DFT results

Na2Ca2C3O9 in Amm2, Cl_O center (site 3 of 4), with 5.56% chlorine; r2SCAN; total spin moment per cell: 1 Bohr magnetons; highest spin magnetic moment among all atomic sites: 0.218 Bohr magnetons
Co2NiCu3Al6 in P1, Mg_Cu center (site 2 of 3), 1-in-9 replacement; HSE06 (remark: doubtful); total spin moment per cell: 6.715 Bohr magnetons
LaCu2BiO2Se2 in P4mm, As_Se center (site 2 of 2), 1-in-8 replacement; HSE06 (remark: doubtful); total spin moment per cell: 1 Bohr magnetons
hexagonal zinc metatitanate, In_Zn center, 1-in-8 replacement; PBEsol (remark: doubtful); total spin moment per cell: 0.336 Bohr magnetons; highest spin magnetic moment among all atomic sites: 0.031 Bohr magnetons
americium oxybromide (AmOBr) in P4/nmm, Cu_i^0 center, supercell of 24 atoms; r2SCAN; total spin moment per cell: 49 Bohr magnetons; highest spin magnetic moment among all atomic sites: 5.490 Bohr magnetons
infinite-layer LaNiO2, Pd_Ni center, 1-in-8 replacement; HSE03; total spin moment per cell: 0.074 Bohr magnetons; highest spin magnetic moment among all atomic sites: 1.052 Bohr magnetons
Sr3Sn2O7 in Cmcm, Au substituting for Sn, 1 in 4; r2SCAN (remark: doubtful); total spin moment per cell: 0.375 Bohr magnetons; highest spin magnetic moment among all atomic sites: 0.163 Bohr magnetons
Cs2NaFeBr6 in I4/mmm, He_i^0 center, supercell of 30 atoms; PBEsol (remark: not the ground state); total spin moment per cell: 15 Bohr magnetons; highest spin magnetic moment among all atomic sites: 3.839 Bohr magnetons
RbScCr2O8 in C2/m, Li_i^0 center, supercell of 36 atoms; PBEsol+U; total spin moment per cell: 1 Bohr magnetons; highest spin magnetic moment among all atomic sites: 0.971 Bohr magnetons
MgTa2O6 in P42/mnm, Sc substituting for Ta, 1 in 8; r2SCAN+D3(BJ)-ATM (remark: doubtful: the moment doesn't fit the electron count, so bands are partly filled on this k-mesh); total spin moment per cell: 0.895 Bohr magnetons; highest spin magnetic moment among all atomic sites: 0.255 Bohr magnetons
copper aluminum ditelluride (CuAlTe2) in I-42d, Co_Al center, 1-in-8 replacement; PBEsol; total spin moment per cell: 2.001 Bohr magnetons; highest spin magnetic moment among all atomic sites: 1.617 Bohr magnetons
Cd4Zn2Se5Te in Cm, V_Zn^0 center (next to 3 Se and 1 Te), supercell of 36 atoms; MS0 (remark: doubtful: the moment doesn't fit the electron count, so bands are partly filled on this k-mesh); total spin moment per cell: 1.066 Bohr magnetons; highest spin magnetic moment among all atomic sites: 0.285 Bohr magnetons
K2CdGeO4 in I-4, Ga_Ge center, 1-in-4 replacement; r2SCAN; total spin moment per cell: 1 Bohr magnetons; highest spin magnetic moment among all atomic sites: 0.152 Bohr magnetons
AgInSeO5 in C2/c, neutral In vacancy, 32-atom cell; PBEsol+SOC (remark: doubtful: the moment doesn't fit the electron count, so bands are partly filled on this k-mesh); total spin moment per cell: 2.202 Bohr magnetons; highest spin magnetic moment among all atomic sites: 0.475 Bohr magnetons; largest absolute orbital contribution to an atom's magnetic moment: 0.097 Bohr magnetons
WMo3S4Te4 in Cm, neutral Te vacancy (site 1 of 4), 24-atom cell; mTASK (remark: doubtful); total spin moment per cell: 0.126 Bohr magnetons; highest spin magnetic moment among all atomic sites: 0.543 Bohr magnetons
Sc2PbZrO6 in Pmn2_1, F_O center (site 1 of 4), 1-in-24 replacement; r2SCAN+rVV10; total spin moment per cell: 1 Bohr magnetons; highest spin magnetic moment among all atomic sites: 0.198 Bohr magnetons
BaMgLaRuO6 in I-4, Sr_Ba center, 1-in-4 replacement; vdW-DF2 (remark: not the ground state); total spin moment per cell: 12 Bohr magnetons; highest spin magnetic moment among all atomic sites: 1.908 Bohr magnetons
Pb3Hf2SnO9 in P3m1, V_Hf^0 center (site 1 of 2), supercell of 30 atoms; PBEsol+SOC (remark: doubtful: the moment doesn't fit the electron count, so bands are partly filled on this k-mesh); total spin moment per cell: 2.875 Bohr magnetons; highest spin magnetic moment among all atomic sites: 0.817 Bohr magnetons; largest absolute orbital contribution to an atom's magnetic moment: 0.004 Bohr magnetons
dolomite-type MnB2SnO6, Sn_Mn^0 center, supercell of 40 atoms; mTASK; total spin moment per cell: 15 Bohr magnetons; highest spin magnetic moment among all atomic sites: 4.719 Bohr magnetons
In2SeS in P-6m2, P_Se center, with 12.5% phosphorus; rev-vdW-DF2 (remark: doubtful: the moment doesn't fit the electron count, so bands are partly filled on this k-mesh); total spin moment per cell: 0.557 Bohr magnetons; highest spin magnetic moment among all atomic sites: 0.065 Bohr magnetons
NaNiAsO4 in R-3, Cl_O center (3-fold site), 1-in-24 replacement; EV93; total spin moment per cell: 11 Bohr magnetons; highest spin magnetic moment among all atomic sites: 1.627 Bohr magnetons
stillwellite-type strontium borophosphate, H_i^0 center, supercell of 24 atoms; mBEEF; total spin moment per cell: 1 Bohr magnetons
lithium niobate-type magnesium titanate, Mn_Ti center, with 25% manganese; AM05+U; total spin moment per cell: 3 Bohr magnetons; highest spin magnetic moment among all atomic sites: 3.007 Bohr magnetons
molybdenum trioxide (MoO3) in Pnna, N_O center (next to 2 Mo), 1-in-24 replacement; r2SCAN; total spin moment per cell: 1 Bohr magnetons; highest spin magnetic moment among all atomic sites: 0.655 Bohr magnetons
Mg3Zn4S2Se5 in R3m, Sb_S center (next to 4 Zn), 1-in-6 replacement; LDA; total spin moment per cell: 1 Bohr magnetons; highest spin magnetic moment among all atomic sites: 0.420 Bohr magnetons
Mo2SSe2Te, Sb_Te center in a sheet, with 25% antimony; TASK; total spin moment per cell: 1 Bohr magnetons; highest spin magnetic moment among all atomic sites: 0.333 Bohr magnetons
antiperovskite Ba3SnO, H_O center, 1-in-8 replacement; r2SCAN (remark: doubtful); total spin moment per cell: 0.007 Bohr magnetons; highest spin magnetic moment among all atomic sites: 0.001 Bohr magnetons
Ca2AsI in P3m1, Sn_As center, with 25% tin; LDA (remark: doubtful: the moment doesn't fit the electron count, so bands are partly filled on this k-mesh); total spin moment per cell: 0.727 Bohr magnetons; highest spin magnetic moment among all atomic sites: 0.172 Bohr magnetons
Ga7AlP8 in Pm, V_Ga^0 center (site 3 of 5), supercell of 32 atoms; LDA (remark: doubtful: the moment doesn't fit the electron count, so bands are partly filled on this k-mesh); total spin moment per cell: 1.521 Bohr magnetons; highest spin magnetic moment among all atomic sites: 0.442 Bohr magnetons
Ba2MnO3 in C2/c, F_O center (site 2 of 4), 1-in-12 replacement; PBEsol (remark: not the ground state); total spin moment per cell: 19 Bohr magnetons; highest spin magnetic moment among all atomic sites: 3.776 Bohr magnetons
hexagonal LiO in P63/mmc, Pb substituting for Li (site 1 of 2), 1 in 36; r2SCAN+rVV10; total spin moment per cell: 1 Bohr magnetons; highest spin magnetic moment among all atomic sites: 0.085 Bohr magnetons
ZnGa2SnN4 in I-4, neutral Zn-on-Sn antisite, 40-atom cell; LDA (remark: doubtful: a missing or small moment may come from starting with too little spin, or none); total spin moment per cell: 0.000 Bohr magnetons; highest spin magnetic moment among all atomic sites: 0.000 Bohr magnetons